DFT results

sulfur at the coincidence-lattice interface of molybdenum (110) with the nitrogen-terminated (111) face of TiN, Γ = 1/0.98 atoms/nm², 14:13 interface supercell, twisted by 0.8°, TiN lattice strained 0.2% and -2.7% | r²SCAN (remark: this method missed its lab check; an idealized interface, with no sites tried inside the TiN; the fracture surfaces are metastable) | Rice-Wang change in the work of separation per solute atom (negative if embrittling) (solute on the Mo fracture surface): -4.12 eV | change in the work of separation per area (solute on the Mo fracture surface): -0.67 J/m²
fcc Rh(111) / 4 atomic planes of CsCl-type NiAl(110) / fcc Rh(111) junction, listed from the bottom up, matched at 13:7:13 surface cells, strained by up to 1%, close-packed rows parallel, the two leads twinned | RPBE (remark: the same calculation in r2SCAN missed its lab check; an idealized interface) | work of adhesion (between the NiAl and the upper Rh): 3.41 J/m²
gaseous Hf(EtCp)(NMe2), name: (dimethylamido)(ethylcyclopentadienyl)hafnium | ωB97M-V//ωB97X-D3(BJ) (remark: spin-contaminated) | Hf 6s share of the orbital emptied by vertical ionization: 49 % | Hf 5d share of the orbital emptied by vertical ionization: 44 % | root-mean-square radius of the orbital emptied by vertical ionization: 1.9 Å
w-GaN:Sc with Sc at 25% of cation sites, film orientation (0001), +2% biaxial strain, Ga<sub>36</sub>Sc<sub>12</sub>N<sub>48</sub> simulation cell, one quasi-random structure | r²SCAN (remark: not checked against measurements) | longitudinal sound speed along c at open circuit: 7.08 km/s
Al(CH<sub>2</sub>CHCH<sub>2</sub>)(CH<sub>3</sub>)<sub>2</sub>* → Al(CH<sub>3</sub>)<sub>2</sub>* + CH<sub>2</sub>CHCH<sub>2</sub>* on Al/Co-terminated CoAl(110) | RPBE//rev-vdW-DF2 (remark: this method puts whole depositions too far uphill; a bond is so stretched that an adsorbate may be little more than its pieces) | reaction energy (each species adsorbed separately): -0.12 eV
the 180° domain wall on (11-20) in wurtzite Al0.833Lu0.167N, the armchair inversion boundary, one random arrangement of 240 sites | r²SCAN+rVV10 (remark: not checked against measurements) | wall energy: 267 mJ/m²
conversion of surface-bound Al(CH3)2 and RuF5 into surface-bound Al(CH3)2F and RuF4 on Ru(0001) | RPBE//rev-vdW-DF2 (remark: only an estimate, as no saddle converged; a reactant or product has no intact minimum; the top lies below the separated reactants or products) | activation barrier from the separately adsorbed reactants: -0.07 eV
gaseous Zn(acac)2(AsH3), acac: acetylacetonato | PBE0-D3(BJ) | dipole moment: 0.38 D | HOMO energy: -6.69 eV | calculated HOMO-LUMO gap: 5.38 eV | zero-point energy: 652.7 kJ/mol | standard entropy at 298 K: 670 J/(mol K) | harmonic wavenumber of the strongest infrared band: 1644 cm-1
clean Mo(110) compared with amorphous SiO<sub>2</sub> with an OH density of 4.1 nm⁻², initial uptake of triethylaluminium after the inhibitor aniline (100 Pa; a layer with a one-molecule gap in each cell wherever it stays), P<sub>prec</sub> = 10 Pa | transition-state theory on r²SCAN+rVV10 (no better than guessing on published processes) (remark: this method missed its lab check on sticking probabilities; first steps on ideal surfaces, not a film's selectivity; one patch of a glass that a learned potential made; the limits are for a further step that takes 1 s or no time; the slab has a lower form; this approach missed its lab check on selectivity; uptake on Mo(110) may be too high) | lower limit of log10 of the uptake rate on Mo(110) over that on SiO2 (350 °C): -1.5 | upper limit of log10 of the uptake rate on Mo(110) over that on SiO2 (350 °C): 0.0
gas-phase dissociation TaCl4(dmp) → TaCl3(dmp) + Cl, dmp: 3-dimethylaminopropyl | B2GP-PLYP-D3(BJ)//ωB97X-D3(BJ) (remark: not checked against measurements) | bond dissociation energy at 0 K: 3.94 eV
amorphous SiO<sub>2</sub> with a methylated surface, used as a model of SiOCH, having 2.8 Si-CH<sub>3</sub> and 1.4 OH per square nanometer, reaction O-H* + Ru(EtCp)(NC4H4) → O-Ru(EtCp)* + pyrrole (Ru(EtCp)(NC4H4) = (ethylcyclopentadienyl)(pyrrolyl)ruthenium) at a full inhibitor layer of acetic acid (bound by AcOH + OH* → C2H3O2* + H2O; 0.7 per nm²), 1.45 nm² slab cell, gas phase at 10 Pa | transition-state theory on rev-vdW-DF2//r²SCAN+rVV10 (remark: not checked against measurements; no saddle was found; one patch of a glass that a learned potential made; the products lie above the transition state; the slab may have a lower form; with estimated vibrations) | log10 of the reaction probability per collision (250 °C): -14.9
dissociative attachment process e + PHBr<sub>2</sub> → Br + PHBr⁻ in the gas phase | ωB97M-V//ωB97X-D3(BJ) (remark: not checked against measurements) | thermochemical threshold energy at 0 K: 1.06 eV
polar orthorhombic (Pca21) ZrO2 with Ge on 6.25% of the cation sites and uncompensated vacancies on 3.12% of the O sites, stress-free, one quasi-random Zr30Ge2O62 cell | r²SCAN+rVV10 | mean Bader charge of Ge: 1.34 e | mean Bader charge of Zr: 2.68 e | mean Bader charge of O: -1.34 e
face-centred cubic iridium (111) with a thin melt-quenched TiN cap layer, 45×10¹⁸ atoms/m² layer, arithmetic mean of 2 samples, lateral supercell area 102 Å² | r²SCAN (remark: a learned potential made the layer) | mean Ir-Ti bond length between added atoms and the substrate: 2.87 Å
the aqueous cleavage of the Si-Si bond of Si(SiH3)(PH2)(OH)-SiH3 (a cluster model of silicon with phosphorus) by HF, 3 further explicit waters, etchant at 1 mol/L, associative path | ωB97M-V/SMD//B3LYP-D4 (remark: this method missed its lab check) | electronic energy of the reactant complex relative to the separated reactants: -28.2 kJ/mol | electronic energy of the first transition state relative to the separated reactants (Si-F forms and 2 H transfers): 4.9 kJ/mol | electronic energy of the intermediate relative to the separated reactants (adduct): -11.8 kJ/mol | electronic energy of the second transition state relative to the separated reactants (Si-Si breaks and 2 H transfers): 36.0 kJ/mol | electronic energy of the product complex relative to the separated reactants: -138.8 kJ/mol
amorphous In-Zn-O with In:Zn = 1:1, O atom (bonded to 1 In and 2 Zn; 2.89 Å from the defect) at an O vacancy holding two H (charge +2; as one H on metal and a hydroxyl; the missing O was bonded to 4 In; nearest metals In at 2.0 Å, In at 2.1 Å, In at 2.4 Å, In at 2.6 Å and In at 3.5 Å) | HSE06 on r²SCAN geometries (remark: such values missed their lab check; a learned potential made the glass) | quadrupole coupling C_Q of ¹⁷O: 4.14 MHz
a free-standing (111) film of 5 cation layers cut from polar orthorhombic (Pca21) ZrO2, polar axis c, with 1 × (O²⁻ added on the positive face and O²⁻ taken off on the negative face) per 46 Å² cell | PBEsol on r²SCAN+rVV10 geometries (remark: not checked against measurements; includes the effect of the field from its faces' net charge) | excess energy per surface area (mean of both faces, relative to the crystal): 1.278 J/m² | energy relative to the bulk monoclinic (P21/c) phase: 417.2 meV per cation | energy change from the bare film (per pair of charges put on the faces, negative if favorable): -0.077 eV
4H-SiC [P6<sub>3</sub>mc, no. 186], fluorine substitutional on carbon complexed with a silicon monovacancy, 4H polytype, charge +2, spin 3/2, on the hexagonal site of Si and the quasi-cubic site of C, about Cs symmetry, nucleus: C with 4 Si at 1.88 to 1.89 Å, 2.91 Å from the atom with the most spin, mean of 2 alike | r²SCAN on HSE06 geometries (remark: a state with opposed spins is lower; not HSE06's ground state) | net spin on the atom (in its Voronoi cell): 0.045 electrons
gaseous Zn(SH), name: (sulfanyl)zinc | ωB97M-V//ωB97X-D3(BJ) | Zn 4s share of the extra electron's orbital in the relaxed anion: 54 % | S 3p share of the extra electron's orbital in the relaxed anion: 36 % | share of the extra electron's orbital in the relaxed anion that lies outside the free atoms' occupied shells: 8 % | root-mean-square radius of the extra electron's orbital in the relaxed anion: 2.3 Å
amorphous Ga-Zn-O with Ga:Zn = 5:1, H atom (neighbours Ga at 1.58 Å (which has 3 O), Ga at 1.77 Å (4 O); nearest O at 2.30 and 2.46 Å) at an O vacancy holding two H (charge +1; as unbonded H and H on metal; the missing O was bonded to 3 Ga; nearest metals Ga at 1.7 Å, Ga at 2.1 Å, Ga at 2.5 Å, Ga at 3.0 Å and Ga at 3.4 Å) | r²SCAN (remark: a learned potential made the glass; this form is never the stable one in HSE06) | isotropic ¹H hyperfine coupling: 5.8 MHz | principal ¹H hyperfine value (smallest in size): 3.9 MHz | principal ¹H hyperfine value (middle in size): 4.1 MHz | principal ¹H hyperfine value (largest in size): 9.5 MHz
baddeleyite-type HfO<sub>2</sub>, nitrogen substitutional on oxygen complexed with a nitrogen substitutional on oxygen, charge -1, spin 1/2, on the O site with 4 Hf at a mean 2.20 Å and the O site with 4 Hf at a mean 2.20 Å, about Ci symmetry, nucleus: O with 3 Hf at 2.04 to 2.15 Å, 2.97 Å from the atom with the most spin, mean of 2 alike | PBEsol on HSE06 geometries (remark: this charge is never the stable one) | isotropic ¹⁷O hyperfine coupling a: -1.73 MHz | axial ¹⁷O hyperfine coupling b (A∥ = a + 2b): -2.52 MHz | quadrupole coupling eQVzz/h of ¹⁷O: -0.57 MHz | net spin on the atom (in its Voronoi cell): 0.017 electrons
reaction SiC* → C* + Si* on Si-terminated C54-TiSi2(111) | rev-vdW-DF2 (remark: this method missed its lab check) | activation barrier from the adsorbed reactant: 1.25 eV
Pt diffusion along the Σ5 (210)[001] symmetric tilt grain boundary in fcc Cu | PBEsol (remark: the same calculation in r2SCAN missed its lab check) | segregation energy from its most stable site in bulk Cu (negative if bound): -0.33 eV
fluorinated anatase TiO2(101), with 5.2 terminal F and 5.2 bridging F per nm², etch step *TiF2 + HF(g) → *TiF2-F + H (on 1 F) (HF splitting its H-F bond), simulation cell of 1.16 nm² | r²SCAN+rVV10 | highest occupied level of the slab (before the step, relative to vacuum): -9.69 eV | lowest unoccupied level of the slab (before the step, relative to vacuum): -6.76 eV | change in the cell's outward dipole (at the transition state, from the surface before the step): 0.11 e Å
In-Ga-Zn oxide (amorphous, 1:2:1 metal atomic ratio), In atom (neighbours O at 2.05, 2.09, 2.13, 2.19, 2.23 and 2.59 Å; nearest metal Ga at 2.79 Å; 4.06 Å from the defect) at interstitial H (charge 0; as H on metal; nearest metals Zn at 1.7 Å, Ga at 2.3 Å, Ga at 2.6 Å, Ga at 2.9 Å and Ga at 3.0 Å) | r²SCAN (remark: a learned potential made the glass; this method's Ga and In couplings were 30 to 70% too small in two measured radicals; the isotropic part lacks core polarization; this form is never the stable one in HSE06) | isotropic ¹¹⁵In hyperfine coupling: -20.5 MHz | principal ¹¹⁵In hyperfine value (smallest in size): -17.6 MHz | principal ¹¹⁵In hyperfine value (middle in size): -21.6 MHz | principal ¹¹⁵In hyperfine value (largest in size): -22.4 MHz
lone manganese adatom on suspended monolayer graphene with a subnanometre pore of one missing C6 ring, its 6 rim atoms replaced by nitrogen, adsorbed state, 66-atom supercell of the sheet | r²SCAN+rVV10 | work function (on the atom's side): 3.95 eV
gas-phase reaction e + InCl<sub>2</sub>(NSi<sub>2</sub>H<sub>6</sub>) → InCl<sub>2</sub> + NSi<sub>2</sub>H<sub>6</sub>⁺ + 2e with rearrangement of the cation | r²SCAN-D4//ωB97X-D3(BJ) (remark: not checked against measurements) | thermochemical threshold energy at 0 K: 8.94 eV
InGaZnO<sub>4</sub> [P2/m, no. 10], tin substitutional on indium complexed with an oxygen monovacancy, ordered cation arrangement, In site coordinated by 6 O (mean bond 2.19 Å), O site coordinated by 1 Ga + 3 In (mean bond 2.15 Å), magnetization 0 μB in the +3 charge state and 1 μB in the +2 charge state, metastable geometry in the +2 charge state | HSE06 (remark: one charge is never the lowest (negative U); the pair isn't bound at some charges; one vibration describes it poorly; such values missed their lab check) | Huang Rhys factor (charge +3, from the geometry of charge +2): 46 | effective phonon energy (charge +3, along the +3/+2 configuration coordinate): 20 meV | effective phonon energy (charge +2, along the +3/+2 configuration coordinate): 18 meV | emission width at 0 K (hole capture at charge +2): 0.38 eV
gas-phase conversion of WO<sub>2</sub>Cl<sub>2</sub> to WO<sub>2</sub>(NH<sub>2</sub>NH)Cl via protonolysis by N<sub>2</sub>H<sub>4</sub> with release of HCl | ωB97M-V//ωB97X-D3(BJ) (remark: this method missed its lab check on activation energies) | activation enthalpy at 298 K (from separated reactants, singlet path): 9.6 kJ/mol
aqueous [Ru(C<sub>2</sub>H<sub>2</sub>O<sub>2</sub>S)(H<sub>2</sub>O)<sub>4</sub>]⁺ ion, octahedral, doublet, ligand bound by 1 carboxyl O and 1 thiol S; ligand, in any protonation state: thioglycolate | ωB97M-V/SMD//B3LYP-D4 with no outer waters | intrinsic atomic orbital charge on Ru: 1.09 e | intrinsic atomic orbital charge on the thioglycolate ligand: -0.85 e | mean intrinsic atomic orbital charge per water ligand: 0.19 e | intrinsic atomic orbital charge on the most positive H: 0.446 e | spin population on Ru: 0.74
In-Ga-Zn oxide (amorphous, 5:1:3 metal atomic ratio), O atom (bonded to 3 In and 1 Zn; 2.70 Å from the defect) at an O vacancy holding one H (charge +1; as H on metal; the missing O was bonded to 2 In and 2 Zn; nearest metals Zn at 1.7 Å, In at 2.5 Å, In at 2.7 Å, Zn at 2.8 Å and Ga at 3.1 Å) | r²SCAN (remark: not checked against measurements; a learned potential made the glass; includes a lasting rearrangement of the glass; without the cell's charged background, about 0.2 eV higher per unit of positive charge; with the core hole its sign may differ) | initial-state O 1s binding-energy shift (relative to its element's mean in the defect-free film): 0.61 eV | initial-state O 1s binding-energy shift (relative to the same atom without the defect): 0.13 eV
Al(Me-amd)(CH<sub>3</sub>) adsorption on the Al/Sc-terminated (111) surface of Al<sub>3</sub>Sc, Me-amd: N,N'-dimethylacetamidinate | rev-vdW-DF2 | net Bader charge on the adsorbate: -0.05 e | work function change on adsorption (one adsorbate per 1.16 nm²): -0.92 eV | highest harmonic wavenumber of the adsorbate: 3038 cm-1